First-principles data

* T1-phase NbNaO3: WC (remark: doubtful: it includes the strain energy of another functional's geometry) energy relative to the R3c phase 8.65 meV/atom
* LiTaO3 in P4/mbm: r2SCAN energy relative to the R3c phase 103.2 meV/atom